Simulation summary

Crystal & Symmetry & System & Functional & Result \\
\hline
α-LiFeO2-type LiInO2 & - & biaxial ε∥ = +1.2%, (001) plane & DFT-PBEsol & volume 11.0 Å³/atom \\
monoclinic SiC & Cm & - & PBE+D4 & density of states within about 0.2 eV of the Fermi level 0.147 states/eV per atom \\